First-principles data

formula	system	theory	remark	result
titanium-doped Hf₀.₅Zr₀.₅O₂ in the polar Pca2_1 phase, Ti on 12.5% of cation sites	(001) epitaxial film, +2% biaxial strain, alloy modeled by one Hf₁₄Zr₁₄Ti₄O₆₄ SQS	r2SCAN+rVV10	-	Born effective charge Z* of Ti (average) 5.37 e; Born effective charge Z* of Hf (average) 5.32 e; Born effective charge Z* of Zr (average) 5.36 e; Born effective charge Z* of O (average) -2.67 e
SiO₂ (amorphous, 4.1 surface OH per nm²)	Hf atom (in H2HfO2; bonded to 2 O, and to 3 O of the surface) of the adsorbed product of the step O-H* + O-Hf(OH)3* → (O)2Hf(OH)2* + H2O (earlier: HfCl4 binds at O-H and loses Cl as HCl, then H2O replaces the grafted group's Cl with OH, releasing HCl (three times)), adsorption density 0.69 nm⁻²	r2SCAN ΔSCF on r2SCAN+rVV10 geometries	its lab check passed, but had no case like this; one small patch, and a learned potential made the glass; the surface is metastable, as it has a lower form; its calibration, in a metal, may not carry over; the product may have lower forms; less sure for a transition metal in a compound	Hf 4f7/2 BE (vs. E_vac of the adsorbate-free surface, one-point calibration to experiment) 23.09 eV